Calculated properties

According to r²SCAN, Ca2Ir3V (P63/mmc) has a ratio of absorption cross-section to particle volume for a small sphere suspended in water at wavelengths of 400 to 700 nm of 15 μm²/μm³ and a ratio of absorption cross-section to particle volume for a small sphere suspended in water at wavelengths of 700 to 1350 nm of 3.9 μm²/μm³.

At the r²SCAN level, YScTi2Ge2 (P4mm) shows a volume dependence of the magnetic moment, ∂ln m/∂ln V of 0.46 and a bulk modulus of elasticity of 96.6 GPa.

According to r²SCAN, Sr7CaTi8O24 (Pm-3m) has a density-of-states mass of conduction electrons of 2.3 m_e, an effective DOS Nc (T = 300 K) of 8.8e+19 cm^-3, a ΔE to next CB of 0.00 eV, a mh* of 1.9 m_e, a density of states effective mass of holes of 5.2 m_e and a VB effective density of states at room temperature of 3e+20 cm^-3.

According to r²SCAN+rVV10, Ce3Na3S8Th (R-3m) has an E_above_hull of 43 meV per atom, a cohesive energy of 5.24 eV atom⁻¹, a ρ of 4.14 g/cm^3 and a spin-orbit-corrected formation energy per atom of -2.083 eV atom⁻¹.